Calculated properties

## 4H-SiC (space group P63mc), interstitial N next to interstitial N, 4H polytype, charge +1, spin 1/2, about C1 symmetry, nucleus: C with 4 Si at 1.79 to 1.90 Å, 2.81 Å from the atom with the most spin
HSE06 results
remark: this charge is never the stable one
¹³C hyperfine A-tensor eigenvalue closest to zero: 14.1 MHz
¹³C hyperfine tensor eigenvalue with the second-largest absolute value: 14.2 MHz
largest-magnitude principal value of the ¹³C hyperfine tensor: 25.3 MHz
core polarisation term of the ¹³C isotropic HFCC: -3.64 MHz